rev-vdW-DF2//r2SCAN+rVV10 predicts that the reaction H* + H* → H2(g) (recombinative desorption) at neighbouring atoms of two dimers in one row (Ge-H and Ge-H) on otherwise bare Ge(001)-2×1 with one C atom paired with the first atom in its dimer (A = 2.56 nm² per surface cell) (remark: not checked against measurements; a structure isn't fully relaxed; includes a rearrangement after desorption; its electronic state is in doubt) has an energy cost of desorbing the gaseous product from the surface of -0.53 eV.
transition-state theory on rev-vdW-DF2//r2SCAN+rVV10 (no better than guessing on published processes) gives the initial uptake of (2,4-dimethylpentadienyl)(ethylcyclopentadienyl)ruthenium with no inhibitor on bare Ru(0001) versus amorphous Ta2O5 with 4.7 OH per nm² (precursor at 10 Pa) (remark: this method missed its lab check on sticking probabilities; first steps on ideal surfaces, not a film's selectivity; one patch of a glass that a learned potential made; the limits are for a further step that takes 1 s or no time; the slab has a lower form; this approach missed its lab check on selectivity; uptake on Ru(0001) may be too high; uptake on Ta2O5 may be too low) a lower bound on log10 of the ratio of uptake rates, Ru(0001) to Ta₂O₅, at 150 °C of 1.3, a lower bound on log10 of the ratio of uptake rates, Ru(0001) to Ta₂O₅, at 250 °C of 6.7, a lower bound on log10 of the ratio of uptake rates, Ru(0001) to Ta₂O₅, at 350 °C of 6.4, an upper bound of log_10(r_Ru(0001)/r_Ta₂O₅), r = uptake rate, at 150 °C of 11.0, an upper bound of log_10(r_Ru(0001)/r_Ta₂O₅), r = uptake rate, at 250 °C of 9.8 and an upper bound of log_10(r_Ru(0001)/r_Ta₂O₅), r = uptake rate, at 350 °C of 8.1.
DFT-r2SCAN gives an O atom (bonded to 2 In and 2 Zn; 2.91 Å from the defect) at an O vacancy holding one H (charge +1; as H on metal; the missing O was bonded to 3 In and 1 Zn; nearest metals In at 2.0 Å, In at 2.4 Å, In at 2.5 Å, Zn at 2.9 Å and In at 3.4 Å) in amorphous In-Ga-Zn oxide (In:Ga:Zn = 5:1:3) (remark: such values missed their lab check; a learned potential made the glass; the structure isn't a minimum in HSE06) a NQCC C_Q for ¹⁷O of 2.66 MHz and a η_Q of 0.05.
DFT-r2SCAN predicts that the S(O)–C(O) center in monoclinic HfO₂ (charge -2, on the O site with 4 Hf at 2.14 to 2.25 Å and the O site with 3 Hf at 2.04 to 2.14 Å, atom: S with 5 Hf at 2.37 to 3.16 Å and 8 O at 2.68 to 3.03 Å, part of the defect) has a net Bader charge on S in the ground state of -1.12 e.